Calculated properties

According to ωB97M-V//ωB97X-D3(BJ), gaseous Fe(CO)3 (name: tricarbonyliron) (remark: a ground state's spin is unsure) has a Fe 3d weight in the excess-electron MO of the relaxed anion of 44 %, a C 2p weight in the excess-electron MO of the relaxed anion of 31 %, an O 2p weight in the excess-electron MO of the relaxed anion of 18 %, a proportion of the added electron's orbital lying outside the occupied shells of the free atoms at the optimized anion geometry of 4 % and a r.m.s. radius of the attached electron's orbital in the geometry-optimised anion of 1.7 Å.